When Fe3RuY2 [No. 194] is calculated with hybrid DFT (HSE06), the density of states within about 0.4 eV of the Fermi level is 0.502 states/eV per atom, the spin polarisation near the Fermi level is -38.36 % and the largest spin moment on one atom is 2.964 μB.

When Bi2RhTi4 [No. 15] is calculated with DFT (r2SCAN) (remark: doubtful: the average over energy may be far from the value at the Fermi level itself, and can even change the other way), the density of states within about 0.4 eV of the Fermi level is 0.917 states/eV per atom.

We ran OFR2 on Lu substituting for Sc (next to 8 Mg and 6 Sc) in CaMg5Sc4 [P4/mmm] (1 in 16) and found that its density of states within about 0.4 eV of the Fermi level is 1.001 states/eV per atom.

When Ti3Ta2NbGeSi2 [Amm2] is calculated with HISS+SOC, the density of states within about 0.4 eV of the Fermi level is 0.500 states/eV per atom and the energy of mixing from Ti3Nb3GeSi2 and Ti3Ta3GeSi2 in the P-62m structure is 0.127 meV/atom.